First-principles data

[DD-RSH-CAM] magnesia in Fm-3m, #225, Ar interstitial defect (remark: the guest may have taken a host atom's site): distance from the Ar atom to its nearest neighbour, Mg (charge +3) = 2.34 Å, distance from the Ar atom to its nearest neighbour, Mg (charge +2) = 2.32 Å